{"formula": "Cu4InSn2Sb", "sg": "Pmm2", "xc": "AM05", "density of states within about 0.2 eV of the Fermi energy [states/eV per atom]": 0.341}
{"formula": "YRu3Si2", "sg": "P6/mmm", "case": "+2% biaxial strain in the (10-10) plane", "xc": "TPSS", "density of states within about 0.2 eV of the Fermi energy [states/eV per atom]": 0.957}
{"formula": "Zn5Cu", "sg": "Cmmm, No. 65", "xc": "WC", "density of states within about 0.2 eV of the Fermi energy [states/eV per atom]": 0.288}
{"formula": "WTa2SiC4", "sg": "P3m1, No. 156", "xc": "LDA", "density of states within about 0.2 eV of the Fermi energy [states/eV per atom]": 0.493}
{"formula": "Ga3Ag2CuY3", "sg": "P-62m, No. 189", "xc": "PBEsol", "density of states within about 0.2 eV of the Fermi energy [states/eV per atom]": 0.529}
{"formula": "CrSi", "sg": "P2_1/c, No. 14", "case": "under uniaxial strain of -2% in the [100] direction", "xc": "PBEsol", "density of states within about 0.2 eV of the Fermi energy [states/eV per atom]": 0.651, "E_strain [meV atom⁻¹]": 5.673, "uniaxial stress (+ tensile, − compressive) [GPa]": -7.882}
{"formula": "AlNdSi2", "sg": "P-3m1, No. 164", "case": "biaxial ε_∥ = +0.8%, (0001) plane", "xc": "HSE06", "density of states within about 0.2 eV of the Fermi energy [states/eV per atom]": 0.281, "spin polarisation in the vicinity of the Fermi level [%]": 3.79, "maximum local spin moment [μB]": 3.050, "E_strain [meV atom⁻¹]": 1.269, "average in-plane normal stress (+ tensile, − compressive) [GPa]": 1.256}
{"formula": "ZnNiFeTi", "sg": "F-43m, No. 216", "case": "with the lattice vectors of TiFeNiAl", "xc": "WC", "density of states within about 0.2 eV of the Fermi energy [states/eV per atom]": 0.323, "average Fermi velocity [10⁵ m/s]": 2.771, "maximum local spin moment [μB]": 0.000}
{"formula": "RhOsLa2Si4", "sg": "Amm2, No. 38", "xc": "AM05", "density of states within about 0.2 eV of the Fermi energy [states/eV per atom]": 0.451}
{"formula": "AlCo3Nb2", "sg": "P4/mmm, No. 123", "xc": "optB86b-vdW", "density of states within about 0.2 eV of the Fermi energy [states/eV per atom]": 0.886}
{"formula": "Ni3VTi2", "sg": "R-3m, No. 166", "case": "with the lattice vectors of Zr2VNi3", "xc": "r²SCAN+rVV10", "density of states within about 0.2 eV of the Fermi energy [states/eV per atom]": 1.396}
{"formula": "AlB2-type TaB2", "case": "-1.5% strain along the [0001] axis, no transverse cell relaxation", "xc": "r2SCAN", "density of states within about 0.2 eV of the Fermi energy [states/eV per atom]": 0.306, "average Fermi velocity [10⁵ m/s]": 9.367, "E_strain [meV atom⁻¹]": 3.187, "uniaxial stress (+ tensile, − compressive) [GPa]": -7.360}
{"formula": "Ta5W3", "sg": "P4/mmm", "case": "-2.4% uniaxial strain along [001], other dimensions held", "xc": "TASK", "density of states within about 0.2 eV of the Fermi energy [states/eV per atom]": 0.797}
{"formula": "Ca2VO4", "sg": "I4/mmm", "xc": "r²SCAN+SOC", "density of states within about 0.2 eV of the Fermi energy [states/eV per atom]": 0.261, "maximum local spin moment [μB]": 0.956, "largest orbital moment magnitude on any atom [μB]": 0.023}
{"formula": "Ga2ZnSe4", "sg": "R3m, No. 160", "xc": "optB88-vdW", "density of states within about 0.2 eV of the Fermi energy [states/eV per atom]": 0.103}
{"formula": "GaAl3BSb5", "sg": "R3m", "xc": "r2SCAN", "density of states within about 0.2 eV of the Fermi energy [states/eV per atom]": 0.033}